Computed values

Task: estimate the r²SCAN+U shifted to the HSE06 gap result for La1 Ni1 O6 Po1 in C2, No. 5.
Answer: refractive index at 589 nm (at 31° from c) 2.12, refractive index at 589 nm (at 33° from a) 2.29 and refractive index at 589 nm (along b) 2.38

Task: estimate the r²SCAN shifted to the HSE06 gap + spin-orbit coupling result for Bi1 Ga1 Se3 in P2$_1$/m, No. 11.
Answer: refractive index at 589 nm (along b) 3.18, refractive index at 589 nm (at 13° from c) 3.20 and refractive index at 589 nm (at 14° from a) 3.87

Q: What does r²SCAN shifted to the HSE06 gap give for LiPbInO4 in Imma?
A: The refractive index at 589 nm (along a) is 2.03, the refractive index at 589 nm (along b) is 2.07 and the refractive index at 589 nm (along c) is 2.09.

Q: What does r²SCAN+rVV10 shifted to the HSE06 gap give for Hg1 Rb1 Te3 Tm1 in Cmcm, No. 63?
A: The refractive index at 589 nm (along a) is 3.05, the refractive index at 589 nm (along b) is 2.89 and the refractive index at 589 nm (along c) is 3.22.

Task: estimate the r²SCAN+U shifted to the HSE06 gap result for Br8 K2 Tl1 U1 in P2/m, No. 10.
Answer: refractive index at 589 nm (at 29° from a) 1.79, refractive index at 589 nm (along b) 1.97 and refractive index at 589 nm (at 33° from c) 2.08

Task: estimate the r²SCAN shifted to the HSE06 gap result for Cu1 Na1 S3 Sn1 in P2$_1$/m, No. 11.
Answer: refractive index at 589 nm (at 26° from a) 2.42, refractive index at 589 nm (along b) 2.78 and refractive index at 589 nm (at 44° from c) 4.00

Task: estimate the r²SCAN+rVV10 shifted to the HSE06 gap result for KGdZnTe3 in Cmcm.
Answer: refractive index at 589 nm (along a) 3.07, refractive index at 589 nm (along b) 2.76 and refractive index at 589 nm (along c) 2.99

Task: estimate the r²SCAN shifted to the HSE06 gap result for Cu1 Li3 O3 in P4$_2$/mnm, No. 136.
Answer: refractive index at 589 nm (across c) 2.49 and refractive index at 589 nm (along c) 1.73